Calculated properties

formula  space group  system  theory  remark  static dielectric constant κ  lab value
AlGa5P6  P3m1  +1% biaxial strain in the (0001) plane, other dimensions held  PBE  doubtful  12.4  -
aluminum nitride  -  -2% biaxial strain in the (0001) plane  PBEsol  -  8.3  unstrained AlN (wurtzite, P63mc): static permittivity 8.5 (approximate)
In2GaAlN4  I-4  +1.5% biaxial strain in the (001) plane  PBEsol  doubtful  12.1  -
rutile (titania)  -  -  PBEsol  -  442.2  static permittivity 100 (rutile, ceramic)
ZrHfN2F2  P-4m2  +1% uniaxial strain along [110]  PBEsol  -  32.5  -
β-germanium(IV) nitride  -  -  PBEsol  -  10.2  Ge3N4 (amorphous): static permittivity 8 (film, vapor deposited, average over growth temperatures)
antifluorite Li2Te  Fm-3m  -  PBE  -  8.8  -
TlSbO2  P4mm  -1.5% biaxial strain in the (001) plane  PBE+D3(BJ)  -  17.0  -